Calculated properties

B diffusion along the Σ5 (210)[001] symmetric tilt grain boundary in fcc Rh was studied in RPBE (remark: the same calculation in r2SCAN missed its lab check), where its segregation energy relative to the most stable site in bulk Rh (negative = favourable) equals -1.04 eV.